First-principles data

The recoil ejection of O from the surface of initially bare Al(111), then modified (added O: 3.6 per nm²) (kick along the outward normal to the O atom, which has 3 O-Al bonds to the surface and is outermost, 0.83 nm² cell at 0 K, one trajectory after a recoil of 9.299 eV) was studied in r2SCAN molecular dynamics, where its restoring force F acting on the recoiling O atom at 5.19 fs equals 4.04 eV/Å, its restoring force F acting on the recoiling O atom at 11.05 fs equals 5.12 eV/Å, its restoring force F acting on the recoiling O atom at 17.09 fs equals 4.56 eV/Å, its restoring force F acting on the recoiling O atom at 26.59 fs equals 1.72 eV/Å, its restoring force F acting on the recoiling O atom at 38.77 fs equals 1.06 eV/Å and its restoring force F acting on the recoiling O atom at 51.27 fs equals 0.75 eV/Å. Within r2SCAN molecular dynamics, the recoil ejection of O from the surface of clean Ru(10-10) surface after addition of 2.2 O/nm² (outermost surface O, 3-fold coordinated to Ru, one run after a 6.315 eV kick straight out along the normal, lateral cell area 0.92 nm², 0 K) is found to have a restoring force F acting on the recoiling O atom at 6.38 fs of 4.32 eV/Å, a restoring force F acting on the recoiling O atom at 14.24 fs of 3.05 eV/Å, a restoring force F acting on the recoiling O atom at 24.53 fs of 1.80 eV/Å, a restoring force F acting on the recoiling O atom at 37.46 fs of 1.07 eV/Å, a restoring force F acting on the recoiling O atom at 55.93 fs of 0.50 eV/Å and a restoring force F acting on the recoiling O atom at 76.79 fs of 0.21 eV/Å.